PbGe2Si7 in No. 160 was studied in DFT (r2SCAN), where its mass density equals 4.091 g/cm3, its mean nearest-neighbour (NN) spacing equals 2.389 Å, its a-axis lattice constant equals 3.972 Å, its lattice constant c equals 48.94 Å and its average distance from the Pb site to its 4 nearest neighbors equals 2.593 Å. TaRuCoPt in No. 10 was studied in DFT (r2SCAN), where its mass density equals 15.99 g/cm3, its mean nearest-neighbour (NN) spacing equals 2.655 Å and its average distance from Ta to its 12 nearest neighbors equals 2.702 Å. Mo3IrRuAl3 in No. 156 was studied in DFT (r2SCAN), where its mass density equals 8.815 g/cm3, its mean nearest-neighbour (NN) spacing equals 2.525 Å, its a-axis lattice constant equals 4.269 Å, its lattice constant c equals 7.901 Å and its average distance from the Ru site to its 8 nearest neighbors equals 2.583 Å. Within DFT (r2SCAN), Pd2CdCu3 in P4/mmm is found to have a mass density of 10.21 g/cm3, a mean nearest-neighbour (NN) spacing of 2.607 Å, an a-axis lattice constant of 3.123 Å, a lattice constant c of 8.601 Å and an average distance from the Cd site to its 14 nearest neighbors of 2.856 Å. Within DFT (r2SCAN), Ga6N2P3As in No. 156 is found to have a mass density of 4.840 g/cm3, a mean nearest-neighbour (NN) spacing of 2.164 Å, an a-axis lattice constant of 3.664 Å, a lattice constant c of 18.13 Å and a mean first-shell distance at the Ga site of 2.233 Å. Measurements on unstrained FePt3 (isoferroplatinum, Pm-3m) find a density of 18.41 g/cm³ (calculated from X-ray cell). L12 FePt3 in No. 221 (-1.6% biaxial strain in the (001) plane) was studied in DFT (r2SCAN) (remark: not the ground state), where its mass density equals 18.32 g/cm3, its mean nearest-neighbour (NN) spacing equals 2.706 Å, its minimum distance from Pt to its nearest neighbors equals 2.706 Å, its longest Pt bond length in the first coordination shell equals 2.756 Å and its strain perpendicular to the (001) plane equals 1.995 %. MgHg2SSe2 in No. 36 was studied in DFT (r2SCAN), where its mass density equals 6.282 g/cm3, its mean nearest-neighbour (NN) spacing equals 2.536 Å, its a-axis lattice constant equals 12.76 Å, its b-axis length equals 7.344 Å, its lattice constant c equals 6.945 Å and its average distance from the Mg site to its 4 nearest neighbors equals 2.515 Å. Nb2MoPt in No. 225 was studied in DFT (r2SCAN), where its mass density equals 11.85 g/cm3, its mean nearest-neighbour (NN) spacing equals 2.789 Å, its a-axis lattice constant equals 6.441 Å and its average distance from the Pt site to its 8 nearest neighbors equals 2.789 Å. In the lab, FeSbS (gudmundite, P21/c) shows a density of 6.978 g/cm³ (298 K, X-ray diffraction). Within DFT (PBEsol), FeSbS in No. 31 is found to have a mass density of 7.138 g/cm3, a mean nearest-neighbour (NN) spacing of 2.310 Å, an a-axis lattice constant of 3.304 Å, a b-axis length of 5.040 Å, a lattice constant c of 5.859 Å and an average distance from the Fe site to its 6 nearest neighbors of 2.378 Å. L12 PtPd3 in No. 221 (-2% biaxial strain in the (001) plane) was studied in DFT (r2SCAN), where its mass density equals 14.42 g/cm3, its mean nearest-neighbour (NN) spacing equals 2.711 Å, its minimum distance from Pd to its nearest neighbors equals 2.711 Å, its longest Pd bond length in the first coordination shell equals 2.781 Å and its strain perpendicular to the (001) plane equals 2.972 %. Within DFT (r2SCAN), KZn2InSe4 in No. 23 is found to have a mass density of 4.396 g/cm3, a mean nearest-neighbour (NN) spacing of 2.469 Å, an a-axis lattice constant of 6.667 Å, a b-axis length of 7.764 Å, a lattice constant c of 8.765 Å and an average distance from the Zn site to its 2 nearest neighbors of 2.299 Å. Measurements on Bi2Se2Te (skippenite, R-3m) find a density of 7.94 g/cm³ (calculated from X-ray cell). Within DFT (r2SCAN), Bi2Se2Te in No. 71 is found to have a mass density of 6.737 g/cm3, a mean nearest-neighbour (NN) spacing of 2.968 Å, an a-axis lattice constant of 4.297 Å, a b-axis length of 5.845 Å, a lattice constant c of 13.81 Å and an average distance from the Bi site to its 6 nearest neighbors of 3.000 Å.